Simulation summary

compound & space group & case & lab value & method & result \\
\hline
HfS2 & Pa-3 & - & - & PET-MAD-S 1.6+D3(BJ) (machine-learned potential) & energy relative to the octahedral (1T) structure 239.6 meV/atom \\
LiBiO3 & R-3c & at 5 GPa & LiBiO3 (Pccn) at ambient pressure: optical gap 1.7 eV (diffuse reflectance) & optB86b-vdW & calculated smallest direct gap 1.025 eV \\